F-covered AlN(0001) (3 F per 4 topmost Al), surface Al atom (bonded to F and 3 N; 1.7 Å below the adsorbate-free surface's top heavy atom) beside intact adsorbed BCl3, coverage 1.00 × 10¹⁴ cm⁻² by PBEsol ΔSCF on r2SCAN+rVV10 geometries (remark: its lab check passed, but had no case like this; the slab has an unscreened polarization field; the slab's own field lowers the top's lines by roughly 0.55 eV against the substrate's; a bond of the surface opens) → Al 2p3/2 CLS relative to the substrate component -0.34 eV
clean α-Al<sub>2</sub>O<sub>3</sub>(1-102), surface Al atom (bonded to 5 O, and to Cl of the adsorbate; level with the adsorbate-free surface's top heavy atom) beside reacted SiMe3Cl (split into C3H9Si (on O) and Cl (on Al)), coverage 0.82 × 10¹⁴ cm⁻² by HSE06 ΔSCF on r2SCAN+rVV10 geometries (remark: its lab check passed, but had no case like this; other products may be lower) → Al 2p3/2 CLS relative to the substrate component -0.02 eV